Computed values

Within r2SCAN on HSE06 geometries, O at an interstitial site (O(i)) in 4H-SiC (4H polytype, charge +1, spin 1/2, about Cs symmetry, nucleus: Si with 1 O at 1.76 Å and 3 C at 1.83 to 1.86 Å, 2.55 Å from the atom with the most spin, mean of 2 alike) is found to have a ∫(ρ↑ − ρ↓) dV over the atom's Voronoi cell of 0.007 electrons.

Within r2SCAN on HSE06 geometries, Ta at an interstitial site (Ta(i)) in beta-Si3N4 (charge +1, spin 1, about S6 symmetry, nucleus: Ta with 6 N at 2.40 to 2.41 Å, part of the defect and with the most spin) is found to have a ∫(ρ↑ − ρ↓) dV over the atom's Voronoi cell of 1.482 electrons.

Within HSE06, a vacancy–N defect pair (V(Ga)–N(As)) in zincblende GaAs in F-43m, cubic (charge -2, spin 1/2, about C1 symmetry, nucleus: Ga with 4 As at 2.46 to 2.50 Å, 2.47 Å from the atom with the most spin) is found to have a ∫(ρ↑ − ρ↓) dV over the atom's Voronoi cell of 0.036 electrons, a s-orbital spin population in the atom's PAW sphere of 0.002 electrons, a p contribution to the site's PAW-sphere spin magnetisation of 0.022 electrons and a d-projected spin magnetization within the atom's PAW sphere of 0.006 electrons.

Within HSE06, a vacancy–O defect pair (V(Al)–O(N)) in w-AlN (charge -1, spin 1/2, about C1 symmetry, nucleus: Al with 4 N at 1.87 to 1.89 Å, 1.88 Å from the atom with the most spin) is found to have a ∫(ρ↑ − ρ↓) dV over the atom's Voronoi cell of 0.003 electrons, a s-orbital spin population in the atom's PAW sphere of -0.003 electrons, a p contribution to the site's PAW-sphere spin magnetisation of -0.004 electrons and a d-projected spin magnetization within the atom's PAW sphere of 0.005 electrons.

A C-on-Si substitution (C(Si)) in α-quartz SiO2 in P3221, trigonal (charge +1, spin 1/2, about C1 symmetry, nucleus: Si with 4 O at 1.60 to 1.66 Å, 1.66 Å from the atom with the most spin) was studied in DD-PBE0 on HSE06 geometries, where its ∫(ρ↑ − ρ↓) dV over the atom's Voronoi cell equals -0.002 electrons.

Within DD-PBE0 on HSE06 geometries, a Ge-on-Hf substitution (Ge(Hf)) in hafnon (HfSiO4) (charge -1, spin 1/2, about C2v symmetry, nucleus: Ge with 6 O at 2.07 to 2.20 Å, part of the defect and with the most spin) (remark: this charge is never the stable one) is found to have a ∫(ρ↑ − ρ↓) dV over the atom's Voronoi cell of 0.460 electrons.

A H–H defect pair (H(i)–H(i)) in rutile (TiO2) (charge +1, spin 1/2, about C1 symmetry, nucleus: Ti with 6 O at 1.99 to 2.04 Å, with the most spin) was studied in HSE06 (remark: this charge is never the stable one), where its ∫(ρ↑ − ρ↓) dV over the atom's Voronoi cell equals 0.714 electrons, its s-orbital spin population in the atom's PAW sphere equals 0.006 electrons, its p contribution to the site's PAW-sphere spin magnetisation equals 0.006 electrons and its d-projected spin magnetization within the atom's PAW sphere equals 0.694 electrons.

Interstitial Ru in monoclinic HfO2 in P21/c (charge +3, spin 1/2, about Ci symmetry, nucleus: Hf with 7 O at 2.03 to 2.28 Å and 1 Ru at 2.58 Å, 2.58 Å from the atom with the most spin, mean of 2 alike) was studied in HSE06, where its ∫(ρ↑ − ρ↓) dV over the atom's Voronoi cell equals -0.004 electrons and its d-projected spin magnetization within the atom's PAW sphere equals -0.004 electrons.